orthorhombic SrAl2SiO3N2 (P2_12_12_1), (001) slab, outermost layer O, subsurface SrAlO by r2SCAN → surface relaxation Δz of the outer O atoms (relative to the slab center, outward positive) 0.01 Å
cubic Cr-Rh compound Cr3Rh (Pm-3n), (111) slab, outermost layer a half-occupied layer of Rh, subsurface 3 Cr by r2SCAN → surface relaxation Δz of the outer Rh atoms (relative to the slab center, outward positive) -0.12 Å
Ba2TiNbO6 (Fm-3m), (100) surface, ending in half a plane of Ba2O2 over TiNbO4 by r2SCAN → surface relaxation Δz of the outer Ba atoms (relative to the slab center, outward positive) -0.14 Å, surface relaxation Δz of the outer O atoms (relative to the slab center, outward positive) -0.02 Å
Ba3Ga2ZrO8 (P-3m1), (01-12) surface, ending in O (out of BaO2) over BaO and Ga by r2SCAN → surface relaxation Δz of the outer O atoms (relative to the slab center, outward positive) -0.78 Å
tetragonal barium antimonide (Ba2Sb) (I4/mmm), (101) slab, outermost layer a half-occupied layer of Ba, subsurface Ba and Sb by r2SCAN+rVV10 → surface relaxation Δz of the outer Ba atoms (relative to the slab center, outward positive) 1.07 Å
triclinic lanthanum vanadium oxide (La11V4O26) (P-1), (010) slab, outermost layer O, subsurface O and O by r2SCAN → surface relaxation Δz of the outer O atoms (relative to the slab center, outward positive) -0.49 Å
cubic ordered In0.25Al0.75P (P-43m), (100) slab, outermost layer a half-occupied layer of InAl, subsurface 2 P by r2SCAN → surface relaxation Δz of the outer In atoms (relative to the slab center, outward positive) 0.99 Å, surface relaxation Δz of the outer Al atoms (relative to the slab center, outward positive) -2.06 Å
Pb2Ti3O8 (C2/m), (31-1) surface, ending in O over O and Ti by r2SCAN+rVV10 → surface relaxation Δz of the outer O atoms (relative to the slab center, outward positive) -0.36 Å
CsC2O2 (C2/m), (001) surface, ending in Cs over 2 O by r2SCAN → surface relaxation Δz of the outer Cs atoms (relative to the slab center, outward positive) -0.09 Å
orthorhombic Sc2GeS4 (Pnma), (001) slab, outermost layer Ge, subsurface S and S by r2SCAN → surface relaxation Δz of the outer Ge atoms (relative to the slab center, outward positive) -0.60 Å
cubic copper magnesium oxide (Cu6MgO8) (Fm-3m), (110) slab, outermost layer a half-occupied layer of O, subsurface a half-occupied layer of Cu, a half-occupied layer of O and Cu2MgO4 by r2SCAN → surface relaxation Δz of the outer O atoms (relative to the slab center, outward positive) -0.19 Å
1T-TaS2, (0001) slab, outermost layer S, subsurface Ta by r2SCAN+rVV10 → surface relaxation Δz of the outer S atoms (relative to the slab center, outward positive) 0.02 Å
tetragonal copper indium gallium selenide (Cu2InGaSe4) (I-42m), (001) slab, outermost layer a half-occupied layer of Cu, subsurface 2 Se by r2SCAN → surface relaxation Δz of the outer Cu atoms (relative to the slab center, outward positive) -1.15 Å
hexagonal NaNd3GeS7 (P6_3), (11-20) slab, outermost layer a half-occupied layer of Na2Ge2S2, subsurface 2 S by r2SCAN → surface relaxation Δz of the outer Na atoms (relative to the slab center, outward positive) 0.27 Å, surface relaxation Δz of the outer S atoms (relative to the slab center, outward positive) -0.20 Å, surface relaxation Δz of the outer Ge atoms (relative to the slab center, outward positive) -1.08 Å
orthorhombic chromium oxide (CrO2) (Pnma), (100) slab, outermost layer O, subsurface Cr by r2SCAN → surface relaxation Δz of the outer O atoms (relative to the slab center, outward positive) 0.04 Å
tetragonal Ba-Sn compound Ba3Sn2 (P4_32_12), (001) slab, outermost layer Ba, subsurface Sn by r2SCAN → surface relaxation Δz of the outer Ba atoms (relative to the slab center, outward positive) -0.21 Å
orthorhombic magnesium tin oxide (MgSn2O3) (Pnma), (100) slab, outermost layer O, subsurface MgSn and Sn by r2SCAN → surface relaxation Δz of the outer O atoms (relative to the slab center, outward positive) -0.25 Å
orthorhombic molybdenum boride (Mo2B3) (Cmcm), (131) slab, outermost layer B, subsurface MoB, B and Mo by r2SCAN → surface relaxation Δz of the outer B atoms (relative to the slab center, outward positive) -0.08 Å
hexagonal Ce-Pd-Tl compound CePdTl (P-62m), (10-10) slab, outermost layer a half-occupied layer of CePdTl, subsurface Tl by r2SCAN → surface relaxation Δz of the outer Ce atoms (relative to the slab center, outward positive) -0.28 Å, surface relaxation Δz of the outer Pd atoms (relative to the slab center, outward positive) -0.57 Å, surface relaxation Δz of the outer Tl atoms (relative to the slab center, outward positive) 0.00 Å
tetragonal strontium rhodium germanide (SrRh2Ge2) (I4/mmm), (101) slab, outermost layer Ge, subsurface Rh by r2SCAN → surface relaxation Δz of the outer Ge atoms (relative to the slab center, outward positive) 0.04 Å
monoclinic Bi(TeO3)I (P2_1/c), (210) slab, outermost layer Bi, subsurface BiTeO2 by r2SCAN+rVV10 → surface relaxation Δz of the outer Bi atoms (relative to the slab center, outward positive) -0.30 Å
trigonal lanthanum zirconium nickel germanide (LaZrNi2Ge2) (P-3m1), (0001) slab, outermost layer a half-occupied layer of La, subsurface Ge by r2SCAN → surface relaxation Δz of the outer La atoms (relative to the slab center, outward positive) -0.29 Å
monoclinic Cs3NpO4(OH)2·3H2O (C2/c), (100) slab, outermost layer a half-occupied layer of CsO, subsurface H by r2SCAN → surface relaxation Δz of the outer O atoms (relative to the slab center, outward positive) -0.17 Å, surface relaxation Δz of the outer Cs atoms (relative to the slab center, outward positive) -0.36 Å
monoclinic SrMgB2O5 (P2_1/c), (10-1) slab, outermost layer a half-occupied layer of Sr, subsurface Mg, O, O, O, B4O4, O, O, O, Mg and 2 Sr by r2SCAN → surface relaxation Δz of the outer Sr atoms (relative to the slab center, outward positive) -0.27 Å